rhombohedral YSnN2 [R-3m]; HSE06 (remark: without LO-TO splitting); highest phonon wavenumber at q = 0 (without LO–TO splitting) 445 cm-1